DFT results

HSE run on RbLuTeS (space group R3m) finished: calculated E_g = 1.94 eV